Compound & Symmetry & System & Theory & Remark & Formation energy [eV] \\
\hline
BaMo$_6$Te$_8$ & R$\bar{3}$ & neutral vacant tellurium site (VTe) (4-fold site), 30-atom cell, μ$_i$ = μ$_i$(pure element) & r2SCAN+SOC & doubtful: it includes the strain energy of another functional's geometry & 2.82 \\
Ru$_2$IrCuAl$_4$ & P4/mmm & neutral vacant iridium site (VIr), 32-atom cell, μ$_i$ = μ$_i$(pure element) & r2SCAN+rVV10 & - & 2.16 \\
Y$_2$RuNi$_3$Ga$_4$ & P$\bar{4}$m2 & neutral ruthenium-on-yttrium antisite (RuY), 30-atom cell, μ$_i$ = μ$_i$(pure element) & vdW-DF-cx & doubtful: it includes the strain energy of another functional's geometry & 4.10 \\
HfMo2CrN4 & Pm & neutral Cr-on-Hf antisite (site 2 of 2), 32-atom cell, from the pure elements & MACE-MPA-0 (machine-learned potential) & - & 1.15 \\
Hf$_2$Cr$_3$Mn & R$\bar{3}$m & neutral vacant hafnium site (VHf), 24-atom cell, μ$_i$ = μ$_i$(pure element) & DFT (r2SCAN) & - & 5.20 \\
Ba$_3$PtAs$_4$ & Immm & neutral interstitial helium (He$_{i}$), 40-atom cell, μ$_i$ = μ$_i$(pure element) & hybrid DFT (HSE06) & doubtful: it includes the strain energy of another functional's geometry & 0.35 \\
SrPd$_2$ZnGa & I$\bar{4}$m2 & neutral interstitial oxygen (O$_{i}$), 25-atom cell, μ$_i$ = μ$_i$(pure element) & DFT-PBEsol & - & -2.34 \\
ordered Sc$_{0.5}$Ga$_{0.25}$Al$_{0.25}$N & Pm & neutral vacant scandium site (VSc) (site 1 of 2), 32-atom cell, μ$_i$ = μ$_i$(pure element) & DFT-PBEsol & doubtful: the run may have ended in a false, metastable or unconverged electronic or spin state & 9.62 \\
Hf2STe3 & C2/m & neutral Hf-on-Te antisite (site 2 of 3), 36-atom cell, from the pure elements & PET-MAD-S 1.6 (machine-learned potential) & doubtful: it includes the strain energy of another functional's geometry & 4.38 \\
YCu7O12 & Im-3 & neutral Cu vacancy (6-fold site), 40-atom cell, from the pure elements & DFT-PBEsol & - & 3.59 \\
Ba$_2$BiNbO$_6$ & R3 & neutral niobium-on-barium antisite (NbBa) (site 1 of 2), 30-atom cell, μ$_i$ = μ$_i$(pure element) & DFT-PBEsol & doubtful: the cells may differ in a second way, such as a distortion that only some of them made, so their differences needn't come from the stated change & 2.10 \\
Ge$_{11}$Si & R3 & neutral vacant germanium site (VGe) (site 4 of 7), 48-atom supercell, Si-rich conditions & r2SCAN+SOC & doubtful: it includes the strain energy of another functional's geometry & 2.84 \\
Pb$_6$S$_2$SeTe$_3$ & C2 & neutral selenium-on-sulfur antisite (SeS) (site 1 of 2), 36-atom cell, μ$_i$ = μ$_i$(pure element) & r2SCAN+rVV10 & doubtful: it includes the strain energy of another functional's geometry & -0.03 \\
In2PSb & Pm & neutral P vacancy (site 2 of 3), 24-atom cell, from the pure elements & SevenNet-0 (machine-learned potential) & - & 1.46 \\
Ag$_2$Cu$_2$Al & P3m1 & neutral vacant silver site (VAg) (next to 6 Ag and 6 Cu), 40-atom cell, μ$_i$ = μ$_i$(pure element) & SevenNet-0 (machine-learned potential) & - & 0.83 \\
wurtz-stannite AgCd$_2$GaSe$_4$ & - & neutral vacant selenium site (VSe) (site 2 of 3), 32-atom cell, μ$_i$ = μ$_i$(pure element) & DFT-PBEsol & - & 2.38 \\
BaLa$_4$FeCu$_4$O$_{13}$ & P4/m & neutral vacant oxygen site (VO) (next to 1 Cu and 1 Fe), 46-atom cell, μ$_i$ = μ$_i$(pure element) & DFT-PBEsol & doubtful & 2.84 \\
CaPb$_2$Te$_3$ & P$\bar{3}$m1 & neutral vacant calcium site (VCa), 24-atom cell, μ$_i$ = μ$_i$(pure element) & r2SCAN+rVV10 & doubtful: it includes the strain energy of another functional's geometry & 5.25 \\
Ni$_7$Sn$_8$ & P2/m & neutral nickel-on-tin antisite (NiSn) (next to 7 Ni), 30-atom supercell, Ni-rich conditions & DFT (r2SCAN) & - & 1.26 \\
312 MAX phase Hf$_3$C$_2$Sn & - & neutral vacant carbon site (VC), 36-atom cell, μ$_i$ = μ$_i$(pure element) & hybrid DFT (HSE06) & doubtful: it includes the strain energy of another functional's geometry & 3.15 \\
MnCoGe & P31m & neutral Co vacancy, 27-atom cell, from the pure elements & vdW-DF2 & doubtful: it includes the strain energy of another functional's geometry & -0.70 \\
Zr2PdAu & P4/mmm & neutral Au vacancy, 32-atom cell, from the pure elements & SevenNet-l3i5 (machine-learned potential) & - & 2.03 \\
CaAsP$_2$ & P$\bar{1}$ & neutral vacant calcium site (VCa), 32-atom cell, μ$_i$ = μ$_i$(pure element) & DFT (r2SCAN) & - & 4.00 \\
MgCu2In & P63/mmc & neutral Mg-on-In antisite, 32-atom cell, from the pure elements & PET-OMat-S (machine-learned potential) & - & 0.09 \\
Cs$_2$PdSeTe & Imm2 & neutral interstitial copper (Cu$_{i}$), 35-atom cell, μ$_i$ = μ$_i$(pure element) & DFT-PBEsol & - & 1.84 \\
Ga$_2$GeBi & I$\bar{4}$2d & neutral vacant germanium site (VGe), 32-atom cell, μ$_i$ = μ$_i$(pure element) & hybrid DFT (HSE06) & doubtful: it includes the strain energy of another functional's geometry & 1.66 \\
Al$_3$B$_2$As$_5$ & I$\bar{4}$m2 & neutral vacant boron site (VB), 50-atom cell, μ$_i$ = μ$_i$(pure element) & r2SCAN+D3(BJ) & doubtful: it includes the strain energy of another functional's geometry & 1.64 \\
V$_{11}$Mo & Immm & neutral vacant vanadium site (Va$_{V}$) (site 4 of 5), 24-atom supercell, Mo-rich conditions & DFT (r2SCAN) & - & 3.03 \\
YPdAl & Pnma & neutral Al interstitial, 24-atom cell, from the pure elements & hybrid DFT (HSE06) & doubtful: it includes the strain energy of another functional's geometry & 2.06 \\
ordered SrZn$_2$Ge$_{0.5}$Si$_{1.5}$ & P$\bar{4}$m2 & neutral interstitial hydrogen (H$_{i}$), 30-atom cell, μ$_i$ = μ$_i$(pure element) & hybrid DFT (HSE06) & doubtful: it includes the strain energy of another functional's geometry & 0.56 \\
TaMnIrRh & I$\bar{4}$m2 & neutral manganese-on-rhodium antisite (MnRh), 32-atom cell, μ$_i$ = μ$_i$(pure element) & DFT-PBEsol & - & 1.10 \\
Fe$_3$Co$_4$Ni$_5$ & P$\bar{4}$m2 & neutral vacant iron site (VFe) (next to 6 Co and 6 Ni), 48-atom cell, μ$_i$ = μ$_i$(pure element) & MACE-MPA-0 (machine-learned potential) & - & 1.93 \\